Calculated properties

Within r²SCAN, tetragonal lanthanum nickel indium silicide La2Ni4InSi3 [P-4m2, No. 115] is found to have an absolute value of the nuclear quadrupole coupling constant of indium of 176 MHz and a highest nuclear quadrupole resonance frequency of indium of 29.3 MHz. monoclinic Na2EuIO6 [P21/c, No. 14] was studied in r²SCAN, where its absolute value of the nuclear quadrupole coupling constant of iodine equals 17.6 MHz and its highest nuclear quadrupole resonance frequency of iodine equals 5.04 MHz. Within r²SCAN, paraelectric LiTaO3 is found to have an absolute value of the nuclear quadrupole coupling constant of tantalum of 97.9 MHz, a highest nuclear quadrupole resonance frequency of tantalum of 21.0 MHz, a principal component of the electric field gradient at the oxygen site of 1.68 ×10²¹ V/m², an asymmetry parameter η of the O EFG tensor of 0.09, an absolute value of the nuclear quadrupole coupling constant of oxygen of 1.04 MHz and a highest nuclear quadrupole resonance frequency of oxygen of 0.312 MHz. Within r2SCAN+rVV10, triclinic C13H15ClINO2 [P-1, No. 2] is found to have an absolute value of the nuclear quadrupole coupling constant of iodine of 1800 MHz, a highest nuclear quadrupole resonance frequency of iodine of 539 MHz, a principal component of the electric field gradient at the chlorine site of -3.15 ×10²¹ V/m², an asymmetry parameter η of the Cl EFG tensor of 0.64, an absolute value of the nuclear quadrupole coupling constant of chlorine of 6.23 MHz and a highest nuclear quadrupole resonance frequency of chlorine of 3.32 MHz. monoclinic Rb6I3Br2Cl [C2/m, No. 12] was studied in r2SCAN+rVV10, where its absolute value of the nuclear quadrupole coupling constant of chlorine equals 1.22 MHz and its highest nuclear quadrupole resonance frequency of chlorine equals 0.664 MHz. tetragonal CsBC4N4 [I41/a, No. 88] was studied in r²SCAN, where its absolute value of the nuclear quadrupole coupling constant of nitrogen equals 4.34 MHz and its highest nuclear quadrupole resonance frequency of nitrogen equals 3.27 MHz. tetragonal barium bismuth phosphide Ba4BiP [P4/mmm, No. 123] was studied in r2SCAN+rVV10, where its absolute value of the nuclear quadrupole coupling constant of bismuth equals 20.0 MHz, its highest nuclear quadrupole resonance frequency of bismuth equals 3.33 MHz, its principal component of the electric field gradient at the phosphorus site equals 0.18 ×10²¹ V/m² and its asymmetry parameter η of the P EFG tensor equals 0.00. hexagonal manganese aluminum germanide Mn3Al9Ge [P63/mmc, No. 194] was studied in r²SCAN, where its absolute value of the nuclear quadrupole coupling constant of germanium equals 63.3 MHz and its highest nuclear quadrupole resonance frequency of germanium equals 10.5 MHz. rhombohedral cesium rubidium indium iodide CsRbIn2I8 [R-3, No. 148] was studied in r2SCAN+rVV10, where its absolute value of the nuclear quadrupole coupling constant of rubidium equals 0.210 MHz, its highest nuclear quadrupole resonance frequency of rubidium equals 0.105 MHz, its principal component of the electric field gradient at the indium site equals -1.37 ×10²¹ V/m², its asymmetry parameter η of the In EFG tensor equals 0.00, its absolute value of the nuclear quadrupole coupling constant of indium equals 25.6 MHz and its highest nuclear quadrupole resonance frequency of indium equals 4.27 MHz. Within r2SCAN+rVV10, orthorhombic cesium silver vanadium sulfide Cs2AgVS4 [Fddd, No. 70] is found to have an absolute value of the nuclear quadrupole coupling constant of sulfur of 6.49 MHz and a highest nuclear quadrupole resonance frequency of sulfur of 3.68 MHz. BaSrH2Cl2 [P4mm] was studied in r²SCAN, where its absolute value of the nuclear quadrupole coupling constant of strontium equals 5.09 MHz, its highest nuclear quadrupole resonance frequency of strontium equals 0.848 MHz, its principal component of the electric field gradient at the hydrogen site equals -0.012 ×10²¹ V/m², its asymmetry parameter η of the H EFG tensor equals 0.26, its absolute value of the nuclear quadrupole coupling constant of hydrogen equals 0.0009 MHz and its highest nuclear quadrupole resonance frequency of hydrogen equals 0.0007 MHz. tetragonal potassium ruthenium phosphide KRuP [P4/nmm, No. 129] was studied in r2SCAN+rVV10, where its absolute value of the nuclear quadrupole coupling constant of ruthenium equals 77.1 MHz, its highest nuclear quadrupole resonance frequency of ruthenium equals 23.1 MHz, its principal component of the electric field gradient at the phosphorus site equals -1.39 ×10²¹ V/m² and its asymmetry parameter η of the P EFG tensor equals 0.00. Within r²SCAN, orthorhombic CaLaPd10 intermetallic [Pmmm, No. 47] is found to have an absolute value of the nuclear quadrupole coupling constant of lanthanum of 47.2 MHz and a highest nuclear quadrupole resonance frequency of lanthanum of 10.1 MHz. Within r²SCAN, La3NiPt2Zn3 [P-62m] is found to have an absolute value of the nuclear quadrupole coupling constant of zinc of 9.62 MHz and a highest nuclear quadrupole resonance frequency of zinc of 2.88 MHz. Within r2SCAN+U+rVV10, monoclinic CrHBr4 [C2/c, No. 15] is found to have an absolute value of the nuclear quadrupole coupling constant of hydrogen of 0.032 MHz and a highest nuclear quadrupole resonance frequency of hydrogen of 0.025 MHz. tetragonal CaIn4Ga2 intermetallic [P4/nbm, No. 125] was studied in r²SCAN, where its absolute value of the nuclear quadrupole coupling constant of indium equals 226 MHz, its highest nuclear quadrupole resonance frequency of indium equals 35.5 MHz, its principal component of the electric field gradient at the gallium site equals -1.91 ×10²¹ V/m², its asymmetry parameter η of the Ga EFG tensor equals 0.00, its absolute value of the nuclear quadrupole coupling constant of gallium equals 7.90 MHz and its highest nuclear quadrupole resonance frequency of gallium equals 3.95 MHz.